Relaxed structures from a DFT study of Tc on Ga's site in GaAs (F-43m)

They can include metastable forms and reference structures, such as a clean host or a free molecule. Learned potentials proposed many of the starting structures, and made any amorphous part.

A periodic cell (As128Ga127Tc), relaxed in DD-r2SCAN (8.6% exact exchange):
256
Lattice="-11.3152 11.3152 11.3152 11.3152 -11.3152 11.3152 11.3152 11.3152 -11.3152" pbc="T T T"
Ga 11.309 8.49 -8.489
Ga 8.489 11.31 -8.489
As 7.071 7.071 -7.071
As 12.728 7.075 -7.075
As 9.898 9.899 -7.069
As 7.075 12.729 -7.075
Ga 5.656 5.657 -5.657
Ga 11.312 5.66 -5.659
Ga 8.484 8.485 -5.656
Ga 5.659 11.313 -5.659
As 7.07 4.242 -4.242
As 12.728 4.245 -4.245
As 4.242 7.071 -4.242
As 9.899 7.071 -4.242
As 7.071 9.9 -4.242
As 4.245 12.729 -4.245
Ga 5.656 2.827 -2.827
Ga 11.314 2.83 -2.829
Ga 16.971 2.83 -2.83
Ga 2.827 5.657 -2.827
Ga 8.485 5.656 -2.828
Ga 14.142 5.659 -2.829
Ga 5.656 8.485 -2.828
Ga 11.314 8.486 -2.829
Ga 2.829 11.315 -2.829
Ga 8.486 11.315 -2.829
Ga 5.658 14.143 -2.829
Ga 2.83 16.971 -2.83
As 1.381 1.382 -1.382
As 7.071 1.414 -1.414
As 12.729 1.415 -1.415
As 18.383 1.416 -1.416
As 4.239 4.24 -1.414
As 9.9 4.243 -1.414
As 15.557 4.244 -1.415
As 1.413 7.072 -1.414
As 7.069 7.07 -1.414
As 12.729 7.072 -1.414
As 4.242 9.901 -1.414
As 9.9 9.9 -1.414
As 1.414 12.73 -1.415
As 7.072 12.729 -1.414
As 4.243 15.557 -1.415
As 1.416 18.384 -1.416
Tc -0.001 0 0
Ga 5.656 0 0
Ga 11.315 0 0
Ga 16.974 0 0
Ga 2.825 2.825 0.005
Ga 8.486 2.829 0
Ga 14.144 2.829 0
Ga -0.001 5.656 0
Ga 5.655 5.656 0.003
Ga 11.315 5.658 0
Ga 2.828 8.486 0
Ga 8.485 8.485 0
Ga -0.001 11.315 0
Ga 5.657 11.315 0
Ga 2.828 14.144 0
Ga -0.001 16.974 0
As 1.382 -1.382 1.382
As 7.071 -1.414 1.414
As 12.729 -1.415 1.415
As 18.383 -1.416 1.417
As -1.383 1.382 1.382
As 4.246 1.416 1.417
As 9.9 1.415 1.415
As 15.558 1.414 1.414
As 1.416 4.246 1.416
As 7.073 4.244 1.416
As 12.729 4.243 1.414
As -1.414 7.072 1.414
As 4.243 7.073 1.416
As 9.9 7.072 1.415
As 1.414 9.901 1.415
As 7.072 9.901 1.415
As -1.416 12.73 1.415
As 4.242 12.729 1.414
As 1.413 15.558 1.414
As -1.417 18.384 1.417
Ga 5.656 -2.827 2.828
Ga 11.314 -2.83 2.83
Ga 16.971 -2.83 2.83
Ga 2.825 0.005 2.826
Ga 8.486 0 2.829
Ga 14.144 0 2.829
Ga 0.005 2.825 2.826
Ga 5.658 2.83 2.83
Ga 11.315 2.83 2.83
Ga 16.973 2.827 2.828
Ga -2.828 5.657 2.828
Ga 2.83 5.659 2.83
Ga 8.487 5.659 2.83
Ga 14.144 5.656 2.828
Ga -0.001 8.486 2.829
Ga 5.658 8.487 2.83
Ga 11.315 8.486 2.829
Ga -2.83 11.315 2.83
Ga 2.829 11.315 2.83
Ga 8.486 11.315 2.829
Ga -0.001 14.144 2.829
Ga 5.656 14.145 2.828
Ga -2.831 16.971 2.83
Ga 2.827 16.974 2.828
As 7.07 -4.242 4.242
As 12.728 -4.245 4.245
As 4.239 -1.414 4.24
As 9.9 -1.414 4.243
As 15.557 -1.415 4.244
As 1.416 1.416 4.247
As 7.073 1.415 4.244
As 12.729 1.414 4.243
As -1.415 4.24 4.24
As 4.243 4.244 4.244
As 9.901 4.245 4.245
As 15.559 4.242 4.242
As -4.243 7.071 4.242
As 1.415 7.073 4.244
As 7.072 7.073 4.245
As 12.73 7.071 4.242
As -1.415 9.901 4.243
As 4.245 9.901 4.245
As 9.901 9.901 4.243
As -4.246 12.729 4.245
As 1.413 12.729 4.243
As 7.071 12.731 4.242
As -1.416 15.557 4.244
As 4.242 15.56 4.242
Ga 5.656 -5.657 5.657
Ga 11.312 -5.66 5.66
Ga 2.827 -2.827 5.657
Ga 8.485 -2.828 5.656
Ga 14.142 -2.83 5.659
Ga -0.001 0 5.656
Ga 5.655 0.002 5.656
Ga 11.315 0 5.658
Ga -2.828 2.827 5.657
Ga 2.83 2.83 5.659
Ga 8.487 2.83 5.659
Ga 14.144 2.828 5.656
Ga -5.658 5.657 5.657
Ga 0.002 5.656 5.656
Ga 5.658 5.658 5.659
Ga 11.317 5.66 5.66
Ga -2.829 8.486 5.656
Ga 2.829 8.487 5.659
Ga 8.487 8.488 5.659
Ga -5.66 11.313 5.66
Ga -0.001 11.315 5.658
Ga 5.659 11.318 5.66
Ga -2.83 14.143 5.659
Ga 2.827 14.145 5.656
As 7.071 -7.071 7.071
As 12.728 -7.075 7.076
As 4.242 -4.242 7.071
As 9.899 -4.242 7.072
As 1.413 -1.414 7.072
As 7.069 -1.414 7.07
As 12.729 -1.414 7.073
As -1.414 1.414 7.072
As 4.243 1.415 7.073
As 9.901 1.414 7.073
As -4.243 4.242 7.071
As 1.415 4.244 7.073
As 7.072 4.245 7.073
As 12.73 4.242 7.072
As -7.072 7.071 7.071
As -1.414 7.07 7.07
As 4.244 7.073 7.073
As 9.901 7.075 7.076
As -4.243 9.9 7.072
As 1.414 9.901 7.073
As 7.075 9.901 7.076
As -7.076 12.729 7.076
As -1.415 12.729 7.073
As 4.241 12.731 7.072
Ga 11.309 -8.49 8.49
Ga 8.484 -5.656 8.485
Ga 5.656 -2.828 8.486
Ga 11.314 -2.829 8.487
Ga 2.828 0 8.486
Ga 8.485 0 8.486
Ga -0.001 2.829 8.486
Ga 5.658 2.83 8.487
Ga 11.315 2.829 8.487
Ga -2.829 5.656 8.486
Ga 2.829 5.659 8.488
Ga 8.487 5.659 8.488
Ga -5.657 8.485 8.485
Ga 0 8.486 8.486
Ga 5.658 8.488 8.488
Ga 11.32 8.49 8.49
Ga -8.49 11.31 8.49
Ga -2.83 11.315 8.487
Ga 2.828 11.315 8.487
Ga 8.489 11.32 8.49
As 9.898 -7.069 9.899
As 7.071 -4.242 9.9
As 4.242 -1.414 9.901
As 9.9 -1.414 9.901
As 1.414 1.415 9.901
As 7.072 1.414 9.901
As -1.415 4.243 9.901
As 4.245 4.245 9.902
As 9.901 4.243 9.902
As -4.243 7.071 9.9
As 1.414 7.072 9.901
As 7.075 7.075 9.902
As -7.069 9.899 9.899
As -1.415 9.9 9.901
As 4.243 9.901 9.902
As 9.932 9.933 9.933
Ga 8.489 -8.49 11.31
Ga 5.659 -5.66 11.313
Ga 2.829 -2.83 11.315
Ga 8.486 -2.829 11.315
Ga -0.001 0 11.315
Ga 5.657 0 11.315
Ga -2.83 2.83 11.315
Ga 2.829 2.83 11.316
Ga 8.486 2.829 11.315
Ga -5.66 5.66 11.313
Ga -0.001 5.658 11.315
Ga 5.659 5.66 11.318
Ga -8.49 8.49 11.31
Ga -2.83 8.486 11.315
Ga 2.828 8.486 11.315
Ga 8.489 8.49 11.321
As 7.075 -7.075 12.729
As 4.244 -4.245 12.729
As 1.414 -1.415 12.73
As 7.072 -1.414 12.73
As -1.416 1.415 12.73
As 4.242 1.414 12.73
As -4.246 4.245 12.729
As 1.413 4.243 12.73
As 7.071 4.242 12.731
As -7.076 7.075 12.729
As -1.415 7.072 12.73
As 4.241 7.071 12.731
Ga 5.658 -2.83 14.143
Ga 2.828 0 14.144
Ga -0.001 2.829 14.144
Ga 5.656 2.828 14.145
Ga -2.83 5.659 14.143
Ga 2.827 5.656 14.145
As 4.243 -1.415 15.557
As 1.413 1.414 15.559
As -1.416 4.244 15.557
As 4.242 4.242 15.56
Ga 2.829 -2.83 16.972
Ga -0.001 0 16.974
Ga -2.831 2.83 16.972
Ga 2.827 2.827 16.974
As 1.416 -1.416 18.384
As -1.417 1.416 18.384

A periodic cell (As128Ga127Tc, charge +1, net moment 1 μB), relaxed in r2SCAN:
256
Lattice="-11.3358 11.3358 11.3358 11.3358 -11.3358 11.3358 11.3358 11.3358 -11.3358" pbc="T T T"
Ga 11.314 8.494 -8.492
Ga 8.493 11.315 -8.492
As 7.08 7.082 -7.082
As 12.753 7.09 -7.085
As 9.915 9.916 -7.073
As 7.088 12.754 -7.085
Ga 5.663 5.664 -5.664
Ga 11.328 5.669 -5.667
Ga 8.492 8.494 -5.659
Ga 5.668 11.329 -5.667
As 12.751 4.254 -4.253
As 4.253 12.752 -4.253
As 7.081 4.249 -4.249
As 4.248 7.082 -4.249
As 9.916 7.083 -4.246
As 7.082 9.917 -4.246
Ga 11.333 2.835 -2.835
Ga 16.994 2.842 -2.84
Ga 8.498 5.664 -2.83
Ga 14.166 5.671 -2.835
Ga 5.663 8.499 -2.83
Ga 11.333 8.501 -2.83
Ga 2.834 11.335 -2.835
Ga 8.5 11.334 -2.83
Ga 5.67 14.167 -2.835
Ga 2.841 16.995 -2.84
As 7.087 1.416 -1.417
As 12.751 1.418 -1.418
As 4.24 4.242 -1.421
As 9.918 4.251 -1.416
As 15.582 4.252 -1.417
As 1.415 7.088 -1.417
As 7.078 7.079 -1.416
As 12.751 7.085 -1.416
As 4.25 9.92 -1.416
As 9.916 9.917 -1.414
As 1.417 12.752 -1.418
As 7.084 12.752 -1.416
As 4.251 15.584 -1.417
Tc -0.001 0 0
Ga 5.677 0 0
Ga 11.335 0 0
Ga 16.993 0 0
Ga 2.842 2.843 0.032
Ga 8.503 2.834 0.001
Ga 14.166 2.834 0
Ga -0.001 5.678 0
Ga 5.662 5.663 0.007
Ga 11.335 5.668 0
Ga 2.833 8.505 0.001
Ga 8.498 8.499 0.002
Ga -0.001 11.336 0
Ga 5.666 11.336 0
Ga 2.833 14.167 0
Ga -0.001 16.994 0
As 1.383 -1.383 1.392
As 7.087 -1.416 1.418
As 12.751 -1.418 1.418
As 18.408 -1.417 1.421
As -1.385 1.384 1.392
As 4.261 1.417 1.421
As 9.919 1.418 1.418
As 15.582 1.416 1.418
As 1.416 4.262 1.421
As 7.087 4.252 1.418
As 12.751 4.251 1.417
As -1.417 7.088 1.418
As 4.251 7.088 1.418
As 9.918 7.085 1.416
As 1.417 9.92 1.418
As 7.084 9.919 1.416
As -1.419 12.752 1.418
As 4.249 12.752 1.417
As 1.415 15.583 1.418
As -1.418 18.409 1.42
Ga 5.668 -2.828 2.834
Ga 11.333 -2.835 2.836
Ga 16.994 -2.842 2.841
Ga 2.841 0.021 2.844
Ga 8.504 0.002 2.836
Ga 14.166 -0.002 2.836
Ga 0.02 2.842 2.844
Ga 5.676 2.842 2.841
Ga 11.336 2.835 2.836
Ga 17.002 2.828 2.834
Ga -2.829 5.669 2.834
Ga 2.84 5.677 2.841
Ga 8.504 5.671 2.835
Ga 14.172 5.664 2.831
Ga 0 8.505 2.836
Ga 5.67 8.505 2.835
Ga 11.336 8.501 2.831
Ga -2.836 11.335 2.836
Ga 2.834 11.337 2.836
Ga 8.5 11.338 2.831
Ga -0.003 14.167 2.836
Ga 5.663 14.173 2.831
Ga -2.843 16.995 2.841
Ga 2.827 17.003 2.834
As 7.081 -4.249 4.25
As 15.589 4.249 4.25
As -4.25 7.082 4.25
As 12.754 7.083 4.247
As 9.919 9.92 4.247
As 7.082 12.755 4.247
As 4.248 15.59 4.25
As 12.751 -4.254 4.254
As 4.245 -1.418 4.251
As 9.919 -1.417 4.251
As 15.583 -1.418 4.253
As 1.419 1.42 4.263
As 7.087 1.418 4.253
As 12.751 1.417 4.251
As -1.419 4.246 4.251
As 4.253 4.254 4.254
As 9.918 4.254 4.254
As 1.417 7.088 4.253
As 7.085 7.086 4.252
As -1.418 9.92 4.252
As 4.253 9.92 4.254
As -4.255 12.752 4.254
As 1.415 12.752 4.252
As -1.419 15.584 4.253
Ga 5.663 -5.664 5.665
Ga 11.328 -5.669 5.668
Ga 2.83 -2.831 5.674
Ga 8.498 -2.831 5.666
Ga 14.166 -2.836 5.671
Ga -0.001 0 5.677
Ga 5.666 0.007 5.669
Ga 11.335 0 5.668
Ga -2.832 2.831 5.674
Ga 2.841 2.842 5.677
Ga 8.504 2.836 5.671
Ga 14.171 2.831 5.666
Ga -5.665 5.664 5.665
Ga 0.006 5.667 5.669
Ga 5.671 5.672 5.671
Ga 11.342 5.669 5.668
Ga -2.832 8.499 5.666
Ga 2.835 8.505 5.671
Ga 8.504 8.505 5.663
Ga -5.67 11.329 5.668
Ga -0.001 11.336 5.668
Ga 5.668 11.343 5.668
Ga -2.838 14.167 5.671
Ga 2.83 14.173 5.666
As 7.08 -7.081 7.083
As 4.249 -4.25 7.085
As 9.917 -4.248 7.083
As 1.415 -1.416 7.09
As 7.081 -1.416 7.083
As 12.751 -1.416 7.085
As -1.417 1.416 7.09
As 4.251 1.419 7.09
As 9.918 1.416 7.085
As -4.251 4.25 7.085
As 12.753 4.248 7.083
As 1.418 4.253 7.09
As 7.086 4.254 7.087
As -7.083 7.082 7.083
As -1.417 7.082 7.083
As 4.253 7.087 7.087
As 9.917 7.09 7.085
As -4.249 9.918 7.083
As 1.415 9.919 7.085
As 7.088 9.918 7.085
As -1.417 12.753 7.085
As 4.247 12.754 7.083
Ga 11.314 -8.494 8.493
Ga 8.493 -5.659 8.496
Ga 14.163 -5.667 8.503
Ga 5.664 -2.831 8.501
Ga 11.333 -2.831 8.501
Ga 2.833 0.002 8.506
Ga 8.499 0.001 8.501
Ga 0.001 2.834 8.506
Ga 5.671 2.837 8.506
Ga 11.336 2.831 8.501
Ga -2.832 5.665 8.501
Ga 2.836 5.672 8.506
Ga 8.507 5.667 8.503
Ga -5.66 8.494 8.496
Ga 0 8.501 8.501
Ga 5.666 8.508 8.503
Ga 11.355 8.494 8.493
Ga -8.495 11.315 8.493
Ga -2.832 11.334 8.501
Ga 2.83 11.338 8.501
Ga 8.493 11.356 8.493
Ga -5.668 14.164 8.503
As 9.918 -7.073 9.916
As 7.083 -4.248 9.919
As 4.25 -1.416 9.92
As 9.917 -1.416 9.918
As 1.418 1.419 9.921
As 7.084 1.416 9.92
As 9.918 4.248 9.918
As -1.418 4.251 9.92
As 4.256 4.257 9.92
As -4.249 7.084 9.919
As 1.415 7.085 9.92
As 7.093 7.094 9.915
As 12.752 7.074 9.916
As -7.075 9.919 9.916
As -1.417 9.918 9.918
As 4.246 9.92 9.918
As 9.951 9.952 9.944
As 7.072 12.753 9.916
Ga 8.492 -8.493 11.305
Ga 5.672 -5.673 11.33
Ga 2.836 -2.837 11.335
Ga 8.501 -2.831 11.336
Ga -0.001 0 11.336
Ga 5.667 0 11.336
Ga -2.838 2.837 11.335
Ga 2.836 2.837 11.338
Ga 8.501 2.831 11.337
Ga -5.674 5.673 11.329
Ga -0.001 5.668 11.336
Ga 5.671 5.673 11.343
Ga -8.494 8.493 11.305
Ga -2.832 8.502 11.336
Ga 2.83 8.502 11.337
Ga 8.492 8.493 11.368
As 7.093 -7.094 12.758
As 4.256 -4.257 12.752
As 1.418 -1.419 12.751
As 7.084 -1.416 12.753
As -1.42 1.419 12.751
As 4.25 1.416 12.752
As 7.083 4.248 12.754
As -4.258 4.257 12.752
As 1.415 4.251 12.752
As -7.095 7.094 12.758
As -1.417 7.085 12.753
As 4.247 7.084 12.754
Ga 5.671 -2.837 14.167
Ga 2.833 -0.002 14.167
Ga -0.003 2.834 14.167
Ga 5.664 2.831 14.171
Ga -2.838 5.672 14.167
Ga 2.83 5.665 14.171
As 4.251 -1.419 15.583
As 1.415 1.416 15.582
As 4.248 4.25 15.588
As -1.42 4.253 15.583
Ga 2.841 -2.842 16.996
Ga -0.001 0 16.996
Ga -2.843 2.842 16.996
Ga 2.83 2.831 16.999
As 1.419 -1.42 18.41
As -1.421 1.42 18.41
As 4.245 1.418 18.421
As 1.417 4.246 18.421
As 1.383 1.384 21.28

A periodic cell (As128Ga127Tc), relaxed in r2SCAN:
256
Lattice="-11.3358 11.3358 11.3358 11.3358 -11.3358 11.3358 11.3358 11.3358 -11.3358" pbc="T T T"
Ga 11.33 8.506 -8.505
Ga 8.505 11.331 -8.505
As 7.083 7.084 -7.084
As 12.752 7.088 -7.088
As 9.916 9.917 -7.081
As 7.088 12.753 -7.088
Ga 5.667 5.667 -5.667
Ga 11.333 5.67 -5.67
Ga 8.5 8.5 -5.666
Ga 5.669 11.333 -5.67
As 12.752 4.253 -4.253
As 4.252 12.752 -4.253
As 7.083 4.25 -4.25
As 4.249 7.084 -4.25
As 9.917 7.084 -4.249
As 7.084 9.918 -4.249
Ga 5.666 2.833 -2.832
Ga 11.335 2.835 -2.835
Ga 17.002 2.835 -2.835
Ga 2.832 5.667 -2.832
Ga 8.5 5.666 -2.833
Ga 14.168 5.669 -2.835
Ga 5.666 8.501 -2.833
Ga 11.335 8.502 -2.834
Ga 2.834 11.335 -2.835
Ga 8.501 11.336 -2.834
Ga 5.669 14.169 -2.835
Ga 2.835 17.002 -2.835
As 1.381 1.382 -1.381
As 7.084 1.416 -1.416
As 12.752 1.417 -1.417
As 18.417 1.419 -1.419
As 4.247 4.248 -1.416
As 9.918 4.251 -1.416
As 15.585 4.252 -1.418
As 1.416 7.085 -1.416
As 7.082 7.083 -1.416
As 12.752 7.085 -1.417
As 4.25 9.919 -1.416
As 9.918 9.918 -1.417
As 1.417 12.753 -1.417
As 7.085 12.752 -1.417
As 4.251 15.586 -1.418
As 1.418 18.417 -1.419
Tc -0.001 0 0
Ga 5.666 0 0
Ga 11.335 0 0
Ga 17.005 0 0
Ga 2.83 2.83 0.005
Ga 8.501 2.834 0
Ga 14.17 2.834 0
Ga -0.001 5.666 0
Ga 5.665 5.666 0.003
Ga 11.335 5.668 0
Ga 2.833 8.502 0
Ga 8.5 8.501 0.001
Ga -0.001 11.336 0
Ga 5.667 11.336 0
Ga 2.833 14.17 0
Ga -0.001 17.005 0
As 1.381 -1.382 1.382
As 7.084 -1.416 1.417
As 12.752 -1.418 1.418
As 18.417 -1.419 1.419
As -1.382 1.382 1.382
As 4.254 1.419 1.419
As 9.918 1.417 1.418
As 15.586 1.416 1.417
As 1.418 4.254 1.419
As 7.086 4.252 1.418
As 12.752 4.251 1.417
As -1.417 7.085 1.417
As 4.251 7.086 1.418
As 9.919 7.085 1.417
As 1.417 9.919 1.418
As 7.085 9.919 1.417
As -1.418 12.753 1.418
As 4.25 12.753 1.417
As 1.416 15.587 1.417
As -1.42 18.417 1.419
Ga 5.666 -2.833 2.833
Ga 11.335 -2.835 2.835
Ga 17.002 -2.835 2.836
Ga 2.83 0.005 2.83
Ga 8.501 0 2.834
Ga 14.17 0 2.834
Ga 0.005 2.83 2.83
Ga 5.669 2.835 2.836
Ga 11.336 2.835 2.835
Ga 17.004 2.833 2.833
Ga -2.833 5.667 2.833
Ga 2.835 5.669 2.836
Ga 8.502 5.669 2.835
Ga 14.17 5.666 2.833
Ga -0.001 8.502 2.834
Ga 5.669 8.503 2.835
Ga 11.335 8.502 2.835
Ga -2.835 11.335 2.835
Ga 2.834 11.336 2.835
Ga 8.501 11.336 2.835
Ga -0.001 14.17 2.834
Ga 5.666 14.171 2.833
Ga -2.836 17.002 2.836
Ga 2.832 17.005 2.833
As 4.247 -1.417 4.248
As -1.417 4.248 4.248
As 12.753 7.084 4.25
As 7.084 12.754 4.25
As 7.083 -4.25 4.25
As 12.752 -4.253 4.253
As 9.918 -1.417 4.251
As 15.585 -1.418 4.252
As 1.418 1.419 4.255
As 7.085 1.418 4.252
As 12.752 1.417 4.251
As 4.251 4.252 4.252
As 9.919 4.253 4.253
As 15.587 4.25 4.25
As -4.251 7.084 4.25
As 1.417 7.086 4.252
As 7.085 7.086 4.253
As -1.417 9.919 4.251
As 4.252 9.919 4.253
As 9.919 9.919 4.251
As -4.254 12.752 4.253
As 1.416 12.753 4.251
As -1.419 15.586 4.252
As 4.249 15.588 4.25
Ga 5.667 -5.667 5.668
Ga 11.333 -5.67 5.67
Ga 2.832 -2.833 5.667
Ga 8.5 -2.833 5.667
Ga 14.168 -2.835 5.67
Ga -0.001 0 5.667
Ga 5.665 0.003 5.666
Ga 11.335 0 5.668
Ga -2.833 2.833 5.667
Ga 2.835 2.835 5.67
Ga 8.502 2.835 5.67
Ga 14.17 2.833 5.667
Ga -5.668 5.667 5.668
Ga 0.002 5.666 5.666
Ga 5.668 5.669 5.669
Ga 11.338 5.67 5.67
Ga -2.834 8.501 5.667
Ga 2.834 8.503 5.67
Ga 8.503 8.503 5.669
Ga -5.671 11.333 5.67
Ga -0.001 11.336 5.668
Ga 5.669 11.338 5.67
Ga -2.835 14.169 5.67
Ga 2.832 14.171 5.667
As 7.083 -7.084 7.084
As 12.752 -7.088 7.089
As 4.249 -4.25 7.084
As 9.917 -4.25 7.084
As 1.416 -1.416 7.085
As 7.082 -1.416 7.083
As 12.752 -1.417 7.085
As -1.417 1.416 7.085
As 4.251 1.418 7.086
As 9.919 1.417 7.085
As 12.753 4.25 7.084
As -4.251 4.25 7.084
As 1.417 4.252 7.086
As 7.085 4.252 7.086
As -7.085 7.084 7.084
As -1.417 7.083 7.083
As 4.252 7.086 7.086
As 9.919 7.088 7.089
As -4.25 9.918 7.084
As 1.416 9.919 7.085
As 7.088 9.919 7.089
As -7.089 12.753 7.089
As -1.417 12.752 7.085
As 4.249 12.754 7.084
Ga 11.33 -8.506 8.506
Ga 8.5 -5.666 8.501
Ga 5.666 -2.833 8.501
Ga 11.335 -2.834 8.502
Ga 2.833 0 8.502
Ga 8.5 0 8.501
Ga -0.001 2.834 8.502
Ga 5.669 2.835 8.503
Ga 11.335 2.834 8.502
Ga -2.834 5.666 8.501
Ga 2.834 5.669 8.503
Ga 8.503 5.669 8.503
Ga -5.667 8.5 8.501
Ga 0 8.501 8.501
Ga 5.668 8.503 8.503
Ga 11.34 8.506 8.506
Ga -8.506 11.331 8.506
Ga -2.835 11.336 8.502
Ga 2.834 11.336 8.502
Ga 8.505 11.341 8.506
As 9.916 -7.082 9.917
As 7.084 -4.25 9.918
As 4.25 -1.417 9.919
As 9.918 -1.417 9.919
As 1.417 1.417 9.919
As 7.085 1.417 9.919
As -1.417 4.251 9.919
As 4.252 4.253 9.92
As 9.919 4.251 9.92
As -4.25 7.084 9.918
As 1.416 7.085 9.919
As 7.088 7.088 9.919
As -7.082 9.917 9.917
As -1.418 9.918 9.919
As 4.25 9.919 9.92
As 9.954 9.954 9.954
Ga 8.505 -8.506 11.331
Ga 5.669 -5.67 11.334
Ga 2.834 -2.835 11.336
Ga 8.501 -2.834 11.336
Ga -0.001 0 11.336
Ga 5.667 0 11.336
Ga -2.835 2.835 11.336
Ga 2.834 2.835 11.336
Ga 8.501 2.834 11.336
Ga -5.671 5.67 11.334
Ga -0.001 5.668 11.336
Ga 5.669 5.67 11.339
Ga -8.506 8.506 11.331
Ga -2.835 8.502 11.336
Ga 2.834 8.502 11.336
Ga 8.505 8.506 11.341
As 7.088 -7.088 12.753
As 4.252 -4.253 12.753
As 1.417 -1.418 12.753
As 7.085 -1.417 12.753
As -1.418 1.417 12.753
As 4.25 1.417 12.753
As 7.084 4.25 12.754
As -4.253 4.253 12.753
As 1.416 4.251 12.753
As -7.089 7.088 12.753
As -1.417 7.085 12.753
As 4.249 7.084 12.754
Ga 5.669 -2.835 14.169
Ga 2.833 0 14.17
Ga -0.001 2.834 14.17
Ga 5.666 2.833 14.171
Ga -2.835 5.669 14.169
Ga 2.832 5.666 14.171
As 4.251 -1.418 15.586
As 1.416 1.416 15.587
As -1.419 4.252 15.586
As 4.249 4.25 15.588
Ga 2.835 -2.835 17.003
Ga -0.001 0 17.006
Ga -2.836 2.835 17.003
Ga 2.832 2.833 17.005
As 1.418 -1.419 18.418
As -1.42 1.419 18.418
